Relaxed structures from a DFT study of Mo on Si's site at the C core of the basal 30° Shockley partial in SiC (P63mc)

They can include metastable forms and reference structures, such as a clean host or a free molecule. Learned potentials proposed many of the starting structures, and made any amorphous part.

The defect in the dipole's cell (C448MoSi447, charge +2), relaxed in r2SCAN:
896
Lattice="19.1785 -20.1684 -0.681 18.2296 20.1684 0.7312 0 0 12.3107" pbc="T T T"
Si 20.818 -2.202 0.134
C 15.379 -0.335 0.067
Mo 11.807 0.318 0.108
C 17.268 -17.957 0.187
Si 20.833 -17.332 0.194
C 20.885 -15.442 0.248
C 20.898 -5.354 0.242
Si 19.107 -4.732 0.228
C 19.053 -2.836 0.157
C 24.432 -2.8 0.188
Si 15.487 -2.23 0.187
Si 26.207 -2.142 0.203
C 15.551 -15.435 0.282
Si 19.112 -14.809 0.258
C 19.14 -12.914 0.289
C 24.496 -12.92 0.314
Si 15.585 -12.289 0.322
Si 20.923 -12.289 0.29
C 15.592 -10.405 0.323
C 20.931 -10.397 0.301
Si 17.37 -9.774 0.301
Si 22.712 -9.762 0.323
C 17.362 -7.881 0.283
C 22.706 -7.86 0.317
Si 15.583 -7.267 0.298
Si 20.919 -7.246 0.283
C 15.562 -5.379 0.27
Si 13.782 -4.769 0.312
Si 24.473 -4.699 0.279
C 13.731 -2.87 0.273
C 13.805 -12.905 0.362
Si 26.283 -12.3 0.36
C 10.257 -10.392 0.427
C 26.286 -10.398 0.384
Si 12.037 -9.777 0.375
Si 28.069 -9.765 0.449
C 12.033 -7.894 0.357
Si 10.254 -7.287 0.417
Si 26.284 -7.212 0.391
C 10.252 -5.408 0.427
C 26.28 -5.299 0.359
Si 10.244 -2.369 0.441
C 10.224 -0.508 0.445
C 28.066 -7.853 0.474
Si 8.475 -4.794 0.508
Si 29.896 -4.7 0.538
C 31.672 -5.348 0.592
C 8.48 -2.91 0.565
C 29.938 -2.799 0.595
C 3.224 -2.842 0.667
Si 5.003 -2.22 0.655
Si 31.754 -2.192 0.682
C 5.09 -0.323 0.749
Si 8.587 0.287 0.746
C 31.877 -0.297 0.827
Si 3.33 0.314 0.775
Si 35.42 0.322 0.832
Si 30.145 0.348 0.898
C 3.425 2.204 0.874
Si 7.019 2.812 0.948
C 8.815 2.147 1.006
C 30.201 2.243 1.019
Si 33.741 2.846 0.956
C 7.077 4.701 0.998
Si 5.291 5.348 0.966
Si 28.482 2.975 1.141
Si 10.685 5.309 1.121
Si 32.019 5.376 1.066
C 10.687 7.217 1.121
C 12.492 4.693 1.249
C 28.489 4.827 1.162
Si 26.708 5.424 1.242
C 26.707 7.298 1.233
Si 12.47 7.859 1.201
Si 28.487 7.905 1.172
C 12.463 9.756 1.212
Si 24.925 10.4 1.229
C 24.929 12.281 1.225
Si 12.473 12.924 1.244
C 24.999 2.253 1.321
C 23.182 4.753 1.324
Si 16.078 5.352 1.322
Si 21.403 5.375 1.342
C 16.051 7.246 1.279
C 21.383 7.265 1.309
Si 17.828 7.878 1.301
Si 23.152 7.899 1.285
C 17.817 9.766 1.29
C 23.149 9.777 1.267
Si 14.248 10.392 1.258
Si 19.596 10.401 1.292
C 14.252 12.293 1.279
C 19.603 12.294 1.3
Si 17.827 12.916 1.307
Si 23.158 12.91 1.271
C 17.852 14.806 1.338
C 23.176 14.795 1.303
Si 16.081 15.439 1.336
Si 21.411 15.433 1.338
Si 25.073 0.356 1.449
C 14.338 2.183 1.416
C 19.706 2.215 1.428
Si 12.536 2.811 1.381
Si 17.918 2.838 1.423
Si 23.222 2.868 1.375
C 17.864 4.725 1.354
C 16.131 17.335 1.395
Si 17.922 17.964 1.415
C 23.347 -0.298 1.534
Si 19.81 0.32 1.534
C 18 19.86 1.493
C 18.059 -0.324 1.568
Si 14.495 0.289 1.612
C 19.929 -17.959 1.719
Si 18.166 -17.328 1.736
C 16.394 -2.85 1.726
C 21.732 -2.823 1.695
Si 18.153 -2.214 1.683
Si 23.501 -2.184 1.692
C 18.213 -15.44 1.791
Si 16.446 -14.805 1.821
Si 21.785 -14.811 1.798
C 21.815 -12.913 1.828
Si 18.251 -12.291 1.833
C 18.26 -10.403 1.838
Si 20.039 -9.769 1.837
C 14.699 -7.889 1.847
C 20.032 -7.872 1.824
Si 18.249 -7.257 1.816
C 18.227 -5.367 1.779
C 23.582 -5.334 1.82
Si 16.444 -4.747 1.791
Si 21.783 -4.72 1.775
C 27.206 -2.72 1.818
Si 12.849 -2.291 1.842
C 12.755 -0.413 1.787
C 16.47 -12.914 1.852
Si 12.924 -12.277 1.912
Si 23.601 -12.29 1.851
C 12.928 -10.401 1.905
C 23.608 -10.393 1.868
Si 14.705 -9.778 1.866
Si 25.391 -9.757 1.913
C 25.387 -7.846 1.919
Si 12.919 -7.282 1.885
Si 23.597 -7.231 1.861
C 12.906 -5.398 1.872
Si 27.191 -4.657 1.903
Si 9.364 -9.777 1.975
C 9.362 -7.9 1.962
Si 7.588 -7.28 2.026
Si 28.965 -7.224 2.03
C 28.975 -5.316 2.046
Si 11.126 -4.796 1.964
C 11.096 -2.895 1.995
C 7.595 -5.404 2.053
Si 5.834 -4.752 2.112
Si 7.643 -2.257 2.145
Si 29.051 -2.163 2.135
Si 32.583 -4.723 2.154
C 5.867 -2.858 2.175
C 32.632 -2.824 2.22
Si 2.348 -2.208 2.217
Si 34.433 -2.201 2.261
C 7.748 -0.358 2.27
C 2.422 -0.312 2.293
Si 0.666 0.32 2.314
Si 5.981 0.297 2.311
C 29.274 -0.293 2.441
C 34.521 -0.306 2.36
Si 32.767 0.33 2.391
Si 27.638 0.551 2.354
Si 4.329 2.829 2.435
C 6.107 2.185 2.454
C 32.845 2.219 2.49
C 4.386 4.72 2.489
Si 9.765 2.741 2.629
Si 31.098 2.865 2.558
C 9.787 4.652 2.626
C 31.124 4.75 2.611
Si 7.992 5.319 2.561
C 8.005 7.227 2.583
C 27.621 2.368 2.706
Si 29.372 5.42 2.692
C 29.375 7.294 2.704
Si 9.789 7.855 2.651
C 9.786 9.759 2.677
Si 11.568 10.396 2.742
Si 25.852 2.924 2.826
C 25.827 4.792 2.8
Si 13.398 5.337 2.797
Si 24.052 5.4 2.846
C 13.374 7.233 2.754
C 18.721 7.256 2.847
C 24.042 7.282 2.822
Si 15.155 7.87 2.806
Si 20.493 7.887 2.845
Si 25.816 7.905 2.778
C 15.143 9.76 2.803
C 20.485 9.771 2.829
C 25.815 9.777 2.76
Si 16.926 10.396 2.827
Si 22.261 10.404 2.81
C 11.569 12.303 2.768
C 16.931 12.292 2.841
C 22.268 12.292 2.812
Si 15.153 12.916 2.828
Si 20.495 12.916 2.84
C 11.6 2.121 2.883
C 22.36 2.23 2.934
Si 15.246 2.826 2.949
C 15.191 4.713 2.861
C 20.528 4.736 2.892
Si 18.746 5.363 2.886
C 15.178 14.809 2.859
C 20.517 14.803 2.871
Si 18.749 15.437 2.887
C 18.795 17.331 2.944
C 26.062 -0.246 3.009
C 17.041 2.204 2.972
Si 20.578 2.849 2.952
C 15.433 -0.343 3.137
C 20.709 -0.312 3.095
Si 17.171 0.309 3.091
Si 22.454 0.337 3.052
C 19.055 -2.835 3.236
Si 20.819 -2.201 3.213
C 17.269 -17.957 3.265
Si 20.829 -17.33 3.272
C 20.883 -15.44 3.326
Si 19.11 -14.808 3.335
C 15.574 -5.387 3.347
C 20.899 -5.354 3.321
Si 19.108 -4.732 3.307
C 24.45 -2.787 3.264
Si 15.509 -2.235 3.262
Si 26.236 -2.124 3.284
Si 11.793 0.234 3.315
C 15.552 -15.435 3.359
C 13.806 -12.906 3.44
C 19.139 -12.913 3.367
C 24.497 -12.92 3.391
Si 15.586 -12.291 3.399
Si 20.923 -12.289 3.368
C 15.594 -10.408 3.399
C 20.931 -10.397 3.379
Si 17.371 -9.776 3.378
Si 22.712 -9.762 3.401
C 12.034 -7.901 3.435
C 17.367 -7.884 3.36
C 22.706 -7.861 3.395
Si 15.589 -7.272 3.376
Si 20.919 -7.246 3.362
C 26.283 -5.298 3.434
Si 13.796 -4.784 3.393
Si 24.479 -4.692 3.355
C 13.768 -2.897 3.35
C 10.256 -10.394 3.506
C 26.286 -10.4 3.46
Si 12.037 -9.782 3.452
Si 28.069 -9.766 3.526
Si 10.251 -7.301 3.491
Si 26.285 -7.212 3.467
C 10.246 -5.433 3.501
C 28.067 -7.853 3.551
Si 8.476 -4.798 3.592
Si 29.895 -4.704 3.619
Si 10.232 -2.335 3.612
C 31.673 -5.35 3.67
C 8.475 -2.92 3.658
C 3.215 -2.844 3.742
C 29.937 -2.804 3.683
Si 4.99 -2.221 3.731
Si 31.752 -2.19 3.766
C 5.058 -0.325 3.816
Si 3.312 0.315 3.845
C 31.866 -0.295 3.923
Si 8.581 0.263 3.875
Si 35.423 0.321 3.911
Si 30.123 0.356 3.978
C 3.419 2.205 3.952
Si 7.025 2.809 4.029
Si 33.742 2.847 4.033
Si 5.293 5.348 4.043
C 8.807 2.14 4.093
C 30.21 2.24 4.103
C 7.078 4.699 4.076
Si 32.02 5.376 4.143
Si 7.107 7.865 4.118
C 10.216 -0.515 4.162
Si 28.488 2.935 4.219
C 28.485 4.801 4.246
Si 10.697 5.303 4.195
C 10.69 7.215 4.197
C 12.502 4.686 4.319
Si 26.711 5.417 4.319
C 26.708 7.293 4.311
Si 12.471 7.858 4.278
Si 28.486 7.905 4.251
C 12.464 9.756 4.289
C 23.149 9.776 4.344
Si 14.249 10.392 4.336
Si 24.925 10.399 4.306
C 24.928 12.28 4.303
Si 12.473 12.923 4.322
Si 23.157 12.908 4.348
C 25.002 2.265 4.396
Si 12.543 2.795 4.418
C 17.866 4.726 4.433
C 23.182 4.754 4.401
Si 16.079 5.352 4.4
Si 21.403 5.376 4.419
C 16.052 7.246 4.356
C 21.383 7.265 4.386
Si 17.828 7.878 4.379
Si 23.152 7.898 4.362
C 17.817 9.766 4.368
Si 19.596 10.401 4.37
C 14.253 12.292 4.357
C 19.603 12.293 4.378
Si 17.828 12.916 4.385
C 17.852 14.806 4.416
C 23.172 14.792 4.379
Si 16.082 15.438 4.413
Si 21.407 15.431 4.415
Si 25.119 0.382 4.507
C 14.361 2.187 4.486
C 19.708 2.215 4.506
Si 17.921 2.838 4.502
Si 23.221 2.87 4.451
C 16.132 17.334 4.473
Si 17.922 17.964 4.494
C 23.38 -0.289 4.605
Si 19.811 0.321 4.616
C 18.001 19.859 4.573
C 12.863 -0.378 4.747
C 18.062 -0.322 4.654
Si 14.553 0.293 4.655
C 19.929 -17.959 4.798
Si 18.165 -17.329 4.815
C 16.4 -2.85 4.81
C 21.739 -2.819 4.772
Si 18.156 -2.213 4.764
Si 23.51 -2.179 4.766
C 18.213 -15.44 4.869
Si 16.446 -14.805 4.899
Si 21.785 -14.809 4.875
C 16.469 -12.914 4.931
C 21.815 -12.912 4.905
Si 18.251 -12.291 4.911
Si 23.603 -12.291 4.928
C 18.26 -10.403 4.917
C 23.609 -10.394 4.946
Si 14.709 -9.784 4.944
Si 20.039 -9.769 4.916
C 14.708 -7.901 4.924
C 20.032 -7.873 4.902
Si 18.25 -7.257 4.894
Si 23.598 -7.231 4.937
C 12.932 -5.433 4.947
C 18.23 -5.367 4.858
C 23.585 -5.333 4.894
Si 16.447 -4.747 4.871
Si 21.786 -4.718 4.852
C 27.198 -2.73 4.9
Si 12.884 -2.279 4.884
Si 12.925 -12.278 4.99
C 12.929 -10.402 4.984
Si 25.392 -9.758 4.99
C 9.362 -7.901 5.042
C 25.388 -7.846 4.996
Si 12.932 -7.3 4.962
Si 11.158 -4.853 5.021
Si 27.189 -4.664 4.98
C 11.175 -3.02 5.025
Si 9.363 -9.778 5.054
Si 7.587 -7.282 5.104
Si 28.965 -7.227 5.108
C 7.59 -5.407 5.131
C 28.973 -5.32 5.124
Si 5.827 -4.757 5.188
Si 32.584 -4.725 5.232
Si 7.601 -2.253 5.213
Si 29.025 -2.165 5.208
C 5.843 -2.869 5.25
C 32.635 -2.827 5.297
Si 2.348 -2.208 5.297
Si 34.435 -2.202 5.339
C 7.612 -0.358 5.323
C 2.425 -0.312 5.377
C 34.526 -0.307 5.438
Si 0.667 0.319 5.395
Si 5.922 0.304 5.383
C 29.169 -0.268 5.486
Si 32.777 0.332 5.463
C 6.096 2.19 5.53
Si 4.326 2.835 5.512
C 32.85 2.22 5.569
Si 31.105 2.869 5.633
C 4.384 4.723 5.566
Si 7.999 5.315 5.636
Si 9.796 2.743 5.687
C 9.796 4.655 5.7
C 31.126 4.751 5.689
C 8.007 7.225 5.661
Si 9.79 7.854 5.727
C 27.595 2.36 5.783
Si 29.373 5.42 5.763
C 13.374 7.233 5.831
C 29.376 7.293 5.779
C 9.786 9.758 5.754
C 25.814 9.776 5.838
Si 11.569 10.395 5.819
C 11.569 12.302 5.846
C 10.252 -0.524 5.915
C 11.642 2.152 5.94
Si 25.83 2.933 5.908
C 15.191 4.715 5.94
C 25.823 4.795 5.88
Si 13.397 5.334 5.868
Si 24.048 5.402 5.924
C 18.72 7.256 5.925
C 24.041 7.283 5.9
Si 15.154 7.869 5.883
Si 20.493 7.887 5.923
Si 25.816 7.904 5.855
C 15.143 9.761 5.881
C 20.485 9.771 5.907
Si 16.926 10.396 5.905
Si 22.261 10.403 5.888
C 16.932 12.292 5.919
C 22.268 12.292 5.891
Si 15.154 12.916 5.906
Si 20.495 12.916 5.918
C 15.179 14.808 5.937
C 20.517 14.803 5.95
Si 27.616 0.551 5.999
C 22.361 2.231 6.011
Si 15.246 2.828 6.019
Si 20.578 2.85 6.031
C 20.528 4.736 5.971
Si 18.746 5.363 5.965
Si 18.749 15.437 5.965
C 18.794 17.331 6.024
C 25.991 -0.277 6.098
Si 22.462 0.339 6.124
C 17.042 2.206 6.051
C 15.425 -0.335 6.223
C 20.716 -0.311 6.172
Si 11.882 0.263 6.178
Si 17.165 0.311 6.177
C 17.268 -17.957 6.345
C 19.058 -2.834 6.316
C 24.44 -2.796 6.344
Si 15.508 -2.227 6.342
Si 20.823 -2.2 6.291
Si 20.83 -17.33 6.35
C 15.551 -15.435 6.438
C 20.884 -15.441 6.403
Si 19.111 -14.808 6.413
C 19.139 -12.914 6.445
Si 20.923 -12.289 6.446
C 17.365 -7.883 6.439
Si 20.919 -7.246 6.439
C 15.571 -5.383 6.426
C 20.9 -5.353 6.398
Si 19.109 -4.732 6.385
Si 24.475 -4.699 6.434
C 13.762 -2.877 6.424
Si 26.22 -2.155 6.368
C 13.805 -12.906 6.519
C 24.5 -12.924 6.468
Si 15.586 -12.29 6.479
C 15.594 -10.408 6.48
C 20.932 -10.397 6.457
C 26.286 -10.4 6.537
Si 12.037 -9.782 6.531
Si 17.371 -9.776 6.457
Si 22.713 -9.762 6.478
C 12.033 -7.902 6.512
C 22.707 -7.86 6.472
Si 15.587 -7.269 6.453
Si 26.284 -7.214 6.545
C 26.281 -5.3 6.513
Si 13.793 -4.772 6.464
Si 10.259 -2.335 6.494
C 10.256 -10.395 6.584
Si 28.069 -9.766 6.603
C 28.066 -7.854 6.629
Si 10.252 -7.298 6.572
C 10.249 -5.43 6.574
C 31.672 -5.348 6.747
Si 8.481 -4.79 6.656
Si 29.895 -4.703 6.693
C 8.491 -2.909 6.7
C 29.936 -2.8 6.749
C 3.216 -2.844 6.824
Si 4.991 -2.221 6.811
Si 31.753 -2.195 6.838
Si 8.667 0.241 6.771
C 5.06 -0.326 6.912
Si 3.315 0.315 6.936
C 31.87 -0.298 6.983
Si 35.421 0.321 6.991
Si 30.147 0.359 7.046
C 3.42 2.205 7.031
C 8.849 2.115 7.148
Si 7.045 2.791 7.095
Si 33.742 2.847 7.113
Si 5.299 5.341 7.119
C 30.206 2.245 7.175
C 7.088 4.687 7.151
Si 32.02 5.376 7.222
Si 7.108 7.864 7.194
Si 28.493 2.969 7.299
C 28.486 4.817 7.319
Si 10.697 5.307 7.27
C 10.689 7.218 7.276
Si 28.486 7.903 7.329
C 12.501 4.696 7.398
Si 26.707 5.422 7.399
C 16.051 7.248 7.435
C 26.707 7.295 7.389
Si 12.471 7.86 7.354
Si 23.152 7.899 7.44
C 12.464 9.757 7.367
C 17.817 9.767 7.446
C 23.148 9.776 7.422
Si 14.249 10.393 7.413
Si 19.596 10.401 7.448
Si 24.925 10.398 7.385
C 14.253 12.293 7.434
C 24.928 12.279 7.381
Si 12.473 12.923 7.399
Si 23.157 12.908 7.427
C 24.994 2.259 7.478
Si 12.54 2.808 7.476
Si 23.214 2.871 7.532
C 17.864 4.726 7.511
C 23.18 4.755 7.48
Si 16.078 5.353 7.477
Si 21.401 5.376 7.498
C 21.383 7.266 7.465
Si 17.828 7.879 7.457
C 19.603 12.293 7.456
Si 17.828 12.916 7.463
C 17.852 14.806 7.495
C 23.173 14.791 7.459
Si 16.081 15.438 7.492
Si 21.408 15.431 7.494
Si 25.071 0.37 7.613
C 14.351 2.193 7.562
C 19.706 2.216 7.585
Si 17.919 2.839 7.58
C 16.131 17.334 7.553
Si 17.922 17.964 7.573
C 18.061 -0.322 7.732
C 23.354 -0.297 7.692
Si 14.492 0.3 7.719
Si 19.81 0.321 7.694
C 18 19.859 7.654
Si 18.155 -2.212 7.842
Si 23.504 -2.185 7.85
C 12.741 -0.358 7.776
C 19.93 -17.959 7.876
Si 18.167 -17.328 7.893
C 18.214 -15.44 7.947
C 18.228 -5.366 7.936
Si 16.445 -4.745 7.947
Si 21.783 -4.719 7.931
C 16.397 -2.848 7.888
C 21.735 -2.821 7.852
Si 12.847 -2.251 7.942
Si 16.447 -14.805 7.977
Si 21.788 -14.813 7.951
C 16.47 -12.914 8.009
C 21.817 -12.915 7.982
Si 18.252 -12.291 7.989
Si 23.603 -12.292 8.004
C 18.26 -10.403 7.995
C 23.609 -10.394 8.023
Si 14.705 -9.778 8.021
Si 20.039 -9.769 7.993
C 14.699 -7.889 8.001
C 20.032 -7.872 7.98
Si 12.92 -7.281 8.037
Si 18.249 -7.256 7.971
Si 23.597 -7.231 8.015
C 12.907 -5.399 8.019
C 23.583 -5.333 7.975
C 27.201 -2.729 7.978
Si 12.924 -12.277 8.069
C 12.928 -10.401 8.062
Si 9.363 -9.776 8.132
Si 25.391 -9.758 8.067
C 9.362 -7.9 8.12
C 25.387 -7.846 8.074
Si 11.13 -4.789 8.083
Si 27.189 -4.666 8.06
C 11.105 -2.892 8.07
Si 7.588 -7.278 8.18
Si 28.966 -7.225 8.186
C 7.597 -5.402 8.204
C 28.975 -5.317 8.202
Si 5.836 -4.751 8.263
Si 32.582 -4.723 8.31
C 5.871 -2.858 8.322
Si 7.651 -2.257 8.275
Si 29.038 -2.176 8.284
C 32.629 -2.824 8.376
Si 2.35 -2.208 8.376
Si 34.432 -2.202 8.418
C 7.782 -0.363 8.355
Si 6.006 0.293 8.437
C 2.424 -0.313 8.458
C 34.515 -0.306 8.516
Si 0.668 0.319 8.475
Si 32.762 0.332 8.548
C 29.228 -0.287 8.564
Si 27.61 0.55 8.646
C 6.12 2.18 8.601
C 32.844 2.219 8.646
Si 4.338 2.825 8.585
C 4.39 4.716 8.642
Si 31.099 2.867 8.718
Si 7.995 5.317 8.711
C 8.005 7.227 8.738
Si 9.782 2.743 8.758
C 9.79 4.655 8.775
C 31.124 4.75 8.767
Si 29.371 5.418 8.849
Si 9.789 7.857 8.803
C 9.786 9.76 8.831
C 27.607 2.359 8.856
Si 13.396 5.344 8.94
C 13.374 7.239 8.909
C 29.375 7.292 8.858
Si 25.816 7.905 8.934
C 25.814 9.777 8.915
Si 11.568 10.395 8.897
C 11.569 12.303 8.924
C 11.626 2.167 9.009
Si 25.834 2.929 8.989
C 15.188 4.716 9.018
C 20.526 4.737 9.049
C 25.825 4.793 8.957
Si 18.744 5.364 9.043
Si 24.049 5.402 9.003
C 18.72 7.256 9.003
C 24.042 7.283 8.977
Si 15.155 7.872 8.961
Si 20.492 7.887 9.001
C 15.144 9.762 8.959
C 20.485 9.772 8.985
Si 16.926 10.397 8.982
Si 22.261 10.404 8.966
C 16.931 12.293 8.997
C 22.268 12.292 8.969
Si 15.153 12.917 8.983
Si 20.495 12.916 8.996
C 15.177 14.809 9.015
C 20.517 14.803 9.028
Si 18.75 15.437 9.044
C 17.034 2.205 9.129
C 22.355 2.231 9.09
Si 15.239 2.829 9.093
Si 20.574 2.85 9.109
C 18.796 17.331 9.102
C 26.047 -0.254 9.174
Si 11.815 0.293 9.244
Si 17.151 0.311 9.246
Si 22.445 0.337 9.21
C 15.394 -0.335 9.283
C 20.702 -0.312 9.25
C 17.268 -17.957 9.421
Si 20.835 -17.333 9.426
C 19.053 -2.835 9.395
C 24.448 -2.789 9.422
Si 15.492 -2.229 9.413
Si 20.817 -2.201 9.37
Si 26.233 -2.139 9.45
C 15.551 -15.435 9.515
C 20.887 -15.442 9.48
Si 19.113 -14.809 9.491
C 19.14 -12.914 9.522
C 24.497 -12.92 9.546
Si 20.924 -12.289 9.523
C 20.931 -10.398 9.535
Si 17.37 -9.774 9.534
C 17.363 -7.881 9.516
C 22.706 -7.861 9.55
Si 15.584 -7.267 9.53
Si 20.918 -7.246 9.517
C 15.564 -5.38 9.501
C 20.897 -5.353 9.477
Si 13.784 -4.77 9.536
Si 19.106 -4.732 9.463
Si 24.478 -4.695 9.512
C 13.74 -2.874 9.486
C 13.806 -12.905 9.596
Si 15.586 -12.289 9.556
Si 26.284 -12.3 9.589
C 15.592 -10.405 9.556
C 26.286 -10.398 9.615
Si 12.036 -9.777 9.607
Si 22.712 -9.763 9.555
C 12.033 -7.894 9.589
Si 10.254 -7.286 9.643
Si 26.284 -7.214 9.623
C 10.251 -5.409 9.646
C 26.282 -5.301 9.591
C 10.239 -0.499 9.631
C 10.256 -10.391 9.661
Si 28.069 -9.765 9.68
C 28.066 -7.853 9.706
Si 8.476 -4.79 9.739
Si 10.236 -2.331 9.653
C 31.67 -5.347 9.825
Si 29.892 -4.7 9.775
C 8.48 -2.914 9.794
C 29.929 -2.795 9.836
C 3.227 -2.842 9.898
Si 5.007 -2.221 9.883
Si 31.746 -2.19 9.92
C 5.101 -0.325 9.967
Si 3.336 0.313 10.001
Si 8.635 0.277 9.971
C 31.843 -0.292 10.07
Si 35.421 0.322 10.067
C 3.429 2.202 10.105
Si 30.098 0.365 10.153
C 8.821 2.15 10.234
Si 7.03 2.809 10.174
Si 33.741 2.847 10.19
C 7.078 4.7 10.228
Si 5.293 5.347 10.196
C 30.199 2.245 10.256
Si 10.688 5.314 10.345
Si 32.02 5.376 10.3
Si 28.476 2.936 10.39
C 28.482 4.801 10.397
C 10.686 7.221 10.352
Si 12.471 7.86 10.433
Si 28.486 7.907 10.406
C 12.464 9.757 10.445
Si 12.533 2.833 10.528
C 12.496 4.708 10.472
Si 26.708 5.42 10.478
C 16.05 7.246 10.513
C 21.383 7.266 10.542
C 26.708 7.295 10.466
Si 17.827 7.879 10.535
Si 23.152 7.9 10.518
C 17.817 9.766 10.524
C 23.149 9.778 10.5
Si 14.248 10.393 10.491
Si 19.596 10.401 10.525
Si 24.925 10.401 10.462
C 14.252 12.293 10.512
C 19.603 12.294 10.534
C 24.929 12.283 10.458
Si 12.472 12.924 10.478
Si 17.827 12.916 10.541
Si 23.158 12.91 10.504
C 23.177 14.795 10.534
C 14.335 2.193 10.643
C 24.993 2.262 10.552
Si 23.217 2.87 10.607
C 17.862 4.725 10.589
C 23.18 4.755 10.557
Si 16.076 5.352 10.555
Si 21.402 5.377 10.575
C 17.853 14.806 10.572
Si 16.082 15.438 10.569
Si 21.412 15.433 10.571
C 16.132 17.334 10.629
Si 17.923 17.964 10.65
Si 25.096 0.374 10.679
C 19.702 2.215 10.663
Si 17.914 2.837 10.658
C 18.001 19.859 10.73
C 12.768 -0.401 10.829
C 18.042 -0.323 10.808
C 23.359 -0.29 10.751
Si 14.511 0.302 10.802
Si 19.799 0.32 10.771
C 21.735 -2.821 10.927
Si 18.145 -2.213 10.919
Si 23.504 -2.178 10.923
C 19.933 -17.96 10.952
Si 18.167 -17.329 10.969
C 18.214 -15.44 11.024
Si 21.786 -14.811 11.03
Si 18.247 -7.255 11.049
C 18.223 -5.365 11.013
C 23.583 -5.334 11.05
Si 16.438 -4.744 11.025
Si 21.784 -4.719 11.008
C 16.382 -2.846 10.964
Si 12.845 -2.297 11.028
Si 16.447 -14.805 11.054
C 16.47 -12.913 11.086
C 21.816 -12.913 11.061
Si 12.924 -12.275 11.145
Si 18.251 -12.29 11.066
Si 23.602 -12.29 11.083
C 12.928 -10.398 11.139
C 18.259 -10.402 11.072
C 23.608 -10.393 11.101
Si 14.706 -9.777 11.099
Si 20.038 -9.769 11.07
Si 25.391 -9.757 11.145
C 14.701 -7.89 11.079
C 20.03 -7.872 11.057
Si 12.923 -7.283 11.116
Si 23.597 -7.231 11.092
C 12.913 -5.404 11.099
Si 27.188 -4.663 11.138
C 27.196 -2.733 11.056
Si 9.365 -9.771 11.209
C 9.366 -7.89 11.197
C 25.388 -7.846 11.152
Si 11.134 -4.813 11.174
C 11.114 -2.941 11.182
Si 7.588 -7.278 11.259
Si 28.965 -7.225 11.263
C 7.595 -5.403 11.285
C 28.973 -5.318 11.28
Si 5.834 -4.752 11.343
Si 32.583 -4.723 11.387
C 5.865 -2.86 11.405
C 32.633 -2.825 11.45
Si 7.635 -2.252 11.363
Si 29.02 -2.151 11.371
Si 2.356 -2.208 11.451
Si 34.433 -2.201 11.493
C 7.72 -0.353 11.48
C 2.438 -0.312 11.529
Si 0.674 0.318 11.548
Si 5.976 0.301 11.531
C 34.52 -0.306 11.588
Si 32.769 0.333 11.617
C 29.154 -0.26 11.654
C 6.109 2.189 11.682
C 32.845 2.221 11.722
Si 4.332 2.83 11.665
C 4.387 4.721 11.72
Si 9.724 2.787 11.835
Si 31.098 2.868 11.792
C 31.125 4.752 11.843
Si 7.981 5.332 11.79
C 8 7.235 11.817
C 27.588 2.372 11.933
C 9.773 4.68 11.855
Si 29.372 5.422 11.918
C 29.376 7.295 11.932
Si 9.787 7.857 11.883
C 9.785 9.76 11.91
C 25.82 4.799 12.035
Si 13.393 5.336 12.025
C 13.372 7.233 11.99
Si 15.153 7.869 12.04
Si 25.816 7.907 12.011
C 15.142 9.761 12.036
C 25.816 9.78 11.993
Si 11.568 10.396 11.975
Si 22.262 10.405 12.044
C 11.569 12.303 12.002
C 22.269 12.293 12.046
C 11.575 2.266 12.082
Si 25.834 2.934 12.061
C 15.185 4.712 12.097
C 20.527 4.736 12.126
Si 18.746 5.363 12.12
Si 24.048 5.404 12.08
C 18.721 7.256 12.08
C 24.041 7.286 12.055
Si 20.493 7.887 12.078
C 20.486 9.772 12.063
Si 16.925 10.396 12.06
C 16.931 12.292 12.074
Si 15.153 12.916 12.061
Si 20.495 12.917 12.073
C 15.178 14.809 12.092
C 20.519 14.804 12.105
Si 18.751 15.437 12.12
C 25.949 -0.285 12.215
C 17.029 2.204 12.208
C 22.359 2.23 12.167
Si 15.234 2.826 12.179
Si 20.577 2.849 12.186
C 18.799 17.332 12.178
C 20.708 -0.313 12.323
Si 17.143 0.309 12.331
Si 22.455 0.336 12.277
Si 27.588 0.555 12.292
